When Lu₂PbI₂ (space group R3̄m) is calculated with HSE06+D3(BJ), the calculated band-gap energy is 0.31 eV.
When 1T-VSe2 (space group P-3m1) (+2% uniaxial strain along [0001]) is calculated with HSE12s, the calculated band-gap energy is 0.00 eV.
We ran HSE06 hybrid DFT on CaRhO₆I (space group P312) (on the lattice of BaRhO6I) and found that its calculated band-gap energy is 2.80 eV.
We ran HSE06 hybrid DFT on HgZn₃S₄ (space group Cm) (at 0.5 GPa) and found that its calculated band-gap energy is 2.26 eV.